DFT results

An ultrathin sheet of MoSSe (uniaxially strained in-plane by +1.5%, normal to a shortest lattice vector) was studied in r2SCAN+rVV10 (remark: doubtful), where its EA equals 4.50 eV. Within DFT (PBEsol), an ultrathin sheet of SnHgSe$_{2}$ is found to have an EA of 4.22 eV. Within hybrid DFT (HSE06), an ultrathin sheet of WMoS$_{4}$ is found to have an EA of 3.83 eV. Within HSE06@PBE, a sheet of PbZrBr6 (-1.5% biaxial strain in its plane) is found to have an EA of 3.50 eV. Within DFT (r2SCAN), an ultrathin sheet of GeTe (+2% in-plane biaxial strain) is found to have an EA of 3.48 eV. Within hybrid DFT (HSE06), an ultrathin sheet of BAs is found to have an EA of 4.02 eV. Within PBEsol+D3, an ultrathin sheet of Zn$_{2}$PBr (uniaxial Δa/a$_{0}$ = -0.75%, with a the shortest lattice vector) (remark: doubtful) is found to have an EA of 3.80 eV. Within hybrid DFT (HSE06), an ultrathin sheet of Cu$_{2}$WS$_{4}$ is found to have an EA of 4.10 eV. Within DFT (PBE), an ultrathin sheet of GeSe (+1.5% in-plane biaxial strain) is found to have an EA of 3.50 eV. An ultrathin sheet of HfSSe (uniaxial Δa/a$_{0}$ = -0.8%, with a the shortest lattice vector) was studied in DFT (PBE), where its EA equals 5.01 eV. Within DFT (PBEsol), an ultrathin sheet of SnBiSbS$_{4}$ (remark: doubtful) is found to have an EA of 5.29 eV. Within DFT (PBE), an ultrathin sheet of BN (uniaxial Δa/a$_{0}$ = +2.4%, with a the shortest lattice vector) is found to have an EA of 1.25 eV. Within HSE03, an ultrathin sheet of WMoO$_{6}$ (-0.75% in-plane biaxial strain) (remark: doubtful) is found to have an EA of 7.16 eV. An ultrathin sheet of SnCdBi$_{4}$Te$_{8}$ was studied in PBEsol+D3(BJ) (remark: doubtful), where its EA equals 5.18 eV. Within DFT (PBE), a sheet of ZrS2 is found to have an EA of 5.26 eV. A sheet of SnSe was studied in PBE+D3(BJ), where its EA equals 3.50 eV. Within hybrid DFT (HSE06), a sheet of WMoSe4 is found to have an EA of 3.51 eV. Within DFT (PBE), an ultrathin sheet of Sb$_{4}$SeTe$_{5}$ is found to have an EA of 4.43 eV. Within DFT (PBE), an ultrathin sheet of ZrSSe (using the SnSSe cell parameters) is found to have an EA of 5.30 eV. Within DFT (LDA), an ultrathin sheet of Hf$_{2}$ZrS$_{3}$Se$_{3}$ is found to have an EA of 5.35 eV. A sheet of Sn2Ge2Se5S3 was studied in HSE06@PBE (remark: doubtful), where its EA equals 5.44 eV. A sheet of Bi5SbSeTe8 (-2% biaxial strain in its plane) was studied in revPBE+D3(BJ), where its EA equals 4.16 eV. An ultrathin sheet of InS (+0.75% in-plane biaxial strain) was studied in MS2, where its EA equals 4.33 eV. Within HSEsol, a sheet of NiO8Cl2 is found to have an EA of 4.62 eV.